Calculated properties

Task: estimate the PBE+D3(BJ) result for a sheet of InGaS2.
Answer: enthalpy of formation -0.6 eV per atom

Task: estimate the PET-OMat-S (machine-learned potential) result for Co2 Cu4 Ni1 Pt1 in P4mm, #99 (1/1 SL).
Answer: enthalpy of formation 0.0 eV per atom

Q: What does r2SCAN meta-GGA give for Al1 Ga2 In1 O6 in R3, #146 (remark: doubtful: it includes the strain energy of another functional's geometry)?
A: The enthalpy of formation is -2.3 eV per atom.

Q: What does RPBE give for MnFeCoNi2 in Pc (2 + 2 superlattice) (remark: doubtful: it includes the strain energy of another functional's geometry)?
A: The enthalpy of formation is 0.0 eV per atom.

Q: What does TPSS give for Ge2 Hf1 Ti1 in Pmma, #51 (remark: doubtful: it includes the strain energy of another functional's geometry)?
A: The enthalpy of formation is -0.5 eV per atom.

Q: What does rev-vdW-DF2 give for Mo1 Se4 Ti1 in P-6m2, #187?
A: The enthalpy of formation is -0.8 eV per atom.

Task: estimate the MS2 result for B1 In1 P2 in P-4m2, #115.
Answer: enthalpy of formation 0.0 eV per atom

Task: estimate the r2SCAN meta-GGA result for Ge1 Si1 Ta1 W1 in Pmm2, #25 (1/1 SL).
Answer: enthalpy of formation 0.0 eV per atom

Task: estimate the vdW-DF-C09 result for WVSeSTe2 in P3m1 (1 + 1 superlattice).
Answer: enthalpy of formation -0.5 eV per atom

Q: What does MACE-MPA-0 (machine-learned potential) give for Ge1 Nb1 Si3 Ta2 Zr1 in Pm, #6 (1/1 SL)?
A: The enthalpy of formation is -0.4 eV per atom.

Task: estimate the SevenNet-0 (machine-learned potential) result for Cu1 Mg2 O4 Zn1 in P-6m2, #187 (1/1 SL).
Answer: enthalpy of formation -1.8 eV per atom

Q: What does r2SCAN meta-GGA give for C1 N2 Nb1 V2 in Amm2, #38?
A: The enthalpy of formation is -0.9 eV per atom.

Q: What does rev-vdW-DF2 give for WMoSe2S2 in P3m1 (4 + 4 superlattice)?
A: The enthalpy of formation is -0.8 eV per atom.

Q: What does DFT-LDA give for Co1 Ge2 Ni1 Si2 in R3m, #160 (4/4 SL)?
A: The enthalpy of formation is -0.3 eV per atom.

Task: estimate the PBE+D3(BJ) result for Al1 Sb1 in F-43m, #216.
Answer: enthalpy of formation -0.1 eV per atom
In experiments on it, the formation enthalpy is -0.261 eV/atom (298 K).

Task: estimate the DFT (PBEsol) result for Co2 Ge1 Ni1 Pd1 Si3 in Pm, #6 (1/1 SL).
Answer: enthalpy of formation -0.6 eV per atom

Q: What does PET-MAD-S 1.6 (machine-learned potential) give for S1 Se5 Zn6 in Cm, #8?
A: The enthalpy of formation is -0.9 eV per atom.

Q: What does PET-OMat-S+D3(BJ) (machine-learned potential) give for an isolated sheet of Bi2 Mn1 Te4?
A: The enthalpy of formation is -0.1 eV per atom.

Q: What does DFT (PBEsol) give for C2 Fe1 Mn1 O6 in R32, #155 (2/2 SL) (remark: not the ground state)?
A: The enthalpy of formation is -1.3 eV per atom.

Q: What does MACE-MPA-0 (machine-learned potential) give for Sc2ZrAs2SeS in Pmm2 (2 + 2 superlattice)?
A: The enthalpy of formation is -1.3 eV per atom.

Q: What does PET-OMAD-S (machine-learned potential) give for Nb1 Si8 Ta2 Ti1 in C222, #21 (1/1 SL)?
A: The enthalpy of formation is -0.6 eV per atom.

Task: estimate the DFT (PBEsol) result for C3 N3 Nb2 Ta4 in P-62m, #189 (2/2 SL).
Answer: enthalpy of formation -0.8 eV per atom

Task: estimate the r2SCAN meta-GGA result for Ag1 Au1 O4 Y2 in P-6m2, #187 (remark: doubtful: it includes the strain energy of another functional's geometry).
Answer: enthalpy of formation -2.5 eV per atom

Task: estimate the DFT (PBE) result for C4 Ta1 Ti1 V2 in P2/c, #13 (2/2 SL).
Answer: enthalpy of formation -0.6 eV per atom